First-principles data

crystal  space group  method  result
AgNaSe₃Sn  P2₁/m  r2SCAN+rVV10  mean Bader effective charge QB of Na 0.85 e; mean Bader effective charge QB of Ag 0.32 e; mean Bader effective charge QB of Sn 1.36 e; mean Bader effective charge QB of Se -0.84 e
AgBr₄HgK  P2₁/m  r2SCAN+rVV10  mean Bader effective charge QB of K 0.86 e; mean Bader effective charge QB of Ag 0.48 e; mean Bader effective charge QB of Hg 0.71 e; mean Bader effective charge QB of Br -0.51 e
TiTa3O6  R-3  r2SCAN+U  mean Bader effective charge QB of Ti 2.33 e; mean Bader effective charge QB of Ta 1.81 e; mean Bader effective charge QB of O -1.29 e
α-hafnium tungstate  -  DFT (r2SCAN)  mean Bader effective charge QB of Hf 2.83 e; mean Bader effective charge QB of W 3.03 e; mean Bader effective charge QB of O -1.11 e
Ag₃Ca₃Mg₂  P6₃/mcm  DFT (r2SCAN)  mean Bader effective charge QB of Ca 1.27 e; mean Bader effective charge QB of Mg 1.28 e; mean Bader effective charge QB of Ag -2.10 e
LaZn₂  Fd3̄m  DFT (r2SCAN)  mean Bader effective charge QB of La 1.12 e; mean Bader effective charge QB of Zn -0.56 e
Au₁₂InMg₃  P4/mmm  DFT (r2SCAN)  mean Bader effective charge QB of Mg 1.65 e; mean Bader effective charge QB of Au -0.49 e; mean Bader effective charge QB of In 0.89 e
Fr2Au2P2Se6  C2/m  r2SCAN+rVV10  mean Bader effective charge QB of Fr 0.82 e; mean Bader effective charge QB of Au -0.04 e; mean Bader effective charge QB of P 0.42 e; mean Bader effective charge QB of Se -0.40 e
GaLa₃Ni₂  P2₁/c  DFT (r2SCAN)  mean Bader effective charge QB of La 1.12 e; mean Bader effective charge QB of Ni -1.13 e; mean Bader effective charge QB of Ga -1.08 e
FeNbPt₆  P4/mmm  DFT (r2SCAN)  mean Bader effective charge QB of Nb 1.75 e; mean Bader effective charge QB of Fe 1.00 e; mean Bader effective charge QB of Pt -0.46 e
BiCe₃Rb₄Te₈  R3̄m  r2SCAN+rVV10  mean Bader effective charge QB of Rb 0.78 e; mean Bader effective charge QB of Ce 1.72 e; mean Bader effective charge QB of Bi 0.92 e; mean Bader effective charge QB of Te -1.15 e
In₃KS₅  C2/m  DFT (r2SCAN)  mean Bader effective charge QB of K 0.85 e; mean Bader effective charge QB of In 1.43 e; mean Bader effective charge QB of S -1.03 e
CaNpO₆Ti  P3̄1c  r2SCAN+U  mean Bader effective charge QB of Ca 1.67 e; mean Bader effective charge QB of Np 2.82 e; mean Bader effective charge QB of Ti 2.36 e; mean Bader effective charge QB of O -1.14 e
(H₃O)K₂UO₂(C₂O₄)₂(HSeO₃)·H₂O  P1̄  r2SCAN+U  mean Bader effective charge QB of K 0.90 e; mean Bader effective charge QB of U 3.11 e; mean Bader effective charge QB of H 0.65 e; mean Bader effective charge QB of C 1.75 e; mean Bader effective charge QB of O -1.19 e; mean Bader effective charge QB of Se 2.09 e
MnNa₃Np₂Se₆  C2/m  r2SCAN+rVV10  mean Bader effective charge QB of Na 0.86 e; mean Bader effective charge QB of Mn 1.21 e; mean Bader effective charge QB of Np 1.84 e; mean Bader effective charge QB of Se -1.24 e
Rb2KPuO5  Immm  r2SCAN+U  mean Bader effective charge QB of Rb 0.85 e; mean Bader effective charge QB of K 0.88 e; mean Bader effective charge QB of Pu 2.72 e; mean Bader effective charge QB of O -1.06 e
LaSe₅SnSr₂  Cmc2₁  r2SCAN+rVV10  mean Bader effective charge QB of Sr 1.54 e; mean Bader effective charge QB of La 1.82 e; mean Bader effective charge QB of Sn 1.02 e; mean Bader effective charge QB of Se -1.18 e
PdPt₅Sb₂  Pbam  DFT (r2SCAN)  mean Bader effective charge QB of Pd -0.14 e; mean Bader effective charge QB of Pt -0.36 e; mean Bader effective charge QB of Sb 0.98 e
HfZr2InC  P4/mmm  DFT (r2SCAN)  mean Bader effective charge QB of Hf 1.27 e; mean Bader effective charge QB of Zr 1.33 e; mean Bader effective charge QB of In -1.52 e; mean Bader effective charge QB of C -2.41 e
Mg4RhPd2Au  R-3m  DFT (r2SCAN)  mean Bader effective charge QB of Mg 1.59 e; mean Bader effective charge QB of Rh -1.80 e; mean Bader effective charge QB of Pd -1.41 e; mean Bader effective charge QB of Au -1.75 e
BBaPRu₂  I4mm  DFT (r2SCAN)  mean Bader effective charge QB of Ba 1.31 e; mean Bader effective charge QB of Ru -0.22 e; mean Bader effective charge QB of B -0.34 e; mean Bader effective charge QB of P -0.54 e
Br₈CsK₂Os  P2/m  r2SCAN+rVV10  mean Bader effective charge QB of Cs 0.86 e; mean Bader effective charge QB of K 0.85 e; mean Bader effective charge QB of Os 1.14 e; mean Bader effective charge QB of Br -0.46 e
barium fluoride (BaF₂)  P6̄2m  DFT (r2SCAN)  mean Bader effective charge QB of Ba 1.71 e; mean Bader effective charge QB of F -0.85 e
Se₃TaV  C2/m  r2SCAN+rVV10  mean Bader effective charge QB of Ta 1.36 e; mean Bader effective charge QB of V 1.12 e; mean Bader effective charge QB of Se -0.83 e